Calculated properties

K₂NaEuCl₆ in R3̄m by r2SCAN+rVV10 => effective DOS Nv (T = 300 K) 3.2e+20 per cm³, splitting between the top valence band and the next same-spin band 0.00 eV, energy distance to the opposite-spin VBM 0.21 eV
Ba₂AmSbO₆ in R3̄ by r2SCAN => effective DOS Nv (T = 300 K) 2.7e+20 per cm³, splitting between the top valence band and the next same-spin band 0.00 eV, energy distance to the opposite-spin VBM 2.50 eV
VP₃O₉ in P2₁2₁2₁ by r2SCAN+U => effective DOS Nv (T = 300 K) 1.2e+21 per cm³, splitting between the top valence band and the next same-spin band 0.00 eV, energy distance to the opposite-spin VBM 2.02 eV
InV₂O₆ in C2 by r2SCAN+U => effective DOS Nv (T = 300 K) 1.1e+21 per cm³, splitting between the top valence band and the next same-spin band 1.29 eV, energy distance to the opposite-spin VBM 1.39 eV
CuCr2O4 in I41/amd by r2SCAN+U => effective DOS Nv (T = 300 K) 4.8e+20 per cm³, splitting between the top valence band and the next same-spin band 0.00 eV, energy distance to the opposite-spin VBM 0.71 eV
YbRe3O12 in P63/m by r2SCAN => effective DOS Nv (T = 300 K) 1e+21 per cm³, splitting between the top valence band and the next same-spin band 0.00 eV, energy distance to the opposite-spin VBM 0.03 eV
NH4Fe(HCO2)Cl2 in C2/c by r2SCAN+U+rVV10 => effective DOS Nv (T = 300 K) 2.1e+21 per cm³, splitting between the top valence band and the next same-spin band 0.00 eV, energy distance to the opposite-spin VBM 0.50 eV
CaY2VO6 in P1 by r2SCAN+U => effective DOS Nv (T = 300 K) 7.8e+20 per cm³, splitting between the top valence band and the next same-spin band 1.43 eV, energy distance to the opposite-spin VBM 1.48 eV
ZnCrVO₄ in Imma by r2SCAN+U => effective DOS Nv (T = 300 K) 9.3e+19 per cm³, splitting between the top valence band and the next same-spin band 0.03 eV, energy distance to the opposite-spin VBM 0.75 eV
PuBr2F in P63/mmc by r2SCAN+rVV10 => effective DOS Nv (T = 300 K) 1.5e+21 per cm³, splitting between the top valence band and the next same-spin band 0.00 eV, energy distance to the opposite-spin VBM 1.71 eV
Na₃Mn₂US₆ in C2/m by r2SCAN => effective DOS Nv (T = 300 K) 3.1e+20 per cm³, splitting between the top valence band and the next same-spin band 0.03 eV, energy distance to the opposite-spin VBM 0.00 eV
GdY3O6 in C2 by r2SCAN => effective DOS Nv (T = 300 K) 4.2e+20 per cm³, splitting between the top valence band and the next same-spin band 0.01 eV, energy distance to the opposite-spin VBM 0.03 eV
Ba₄CeV₃O₁₂ in Im3̄m by r2SCAN+U => effective DOS Nv (T = 300 K) 3.4e+20 per cm³, splitting between the top valence band and the next same-spin band 0.00 eV, energy distance to the opposite-spin VBM 1.14 eV
BaCu₂(TeO₃)₂Cl₂ in P2₁ by r2SCAN => effective DOS Nv (T = 300 K) 3.1e+20 per cm³, splitting between the top valence band and the next same-spin band 0.01 eV, energy distance to the opposite-spin VBM 0.10 eV
C₁₀H₁₃Cl₃CoN₄ in Cc by r2SCAN+rVV10 => effective DOS Nv (T = 300 K) 8.1e+20 per cm³, splitting between the top valence band and the next same-spin band 0.00 eV, energy distance to the opposite-spin VBM 0.30 eV
Rb2Ac2NpS6 in C2/m by r2SCAN+rVV10 => effective DOS Nv (T = 300 K) 3.8e+20 per cm³, splitting between the top valence band and the next same-spin band 0.01 eV, energy distance to the opposite-spin VBM 0.62 eV